First-principles data

compound & space group & system & theory & result \\
\hline
trigonal HfS2Se4Zr2 & P3m1 & (0001) in-plane biaxial strain of +0.75% & PET-OMAD-S+D3(BJ) (machine-learned potential) & lowest optical phonon frequency at Γ (imaginary shown as negative) 30.39 1/cm \\
tetragonal AsCaGeRu2 & I4mm & - & DFT-PBEsol & lowest optical phonon frequency at Γ (imaginary shown as negative) 140.3 1/cm; phonon-limited basal-plane resistivity at room temperature 32.88 micro-ohm cm; phonon-limited resistivity along the c axis at room temperature 21.45 micro-ohm cm; λ 0.325; mean free path l_e of conduction electrons at room temperature 6.286 nm \\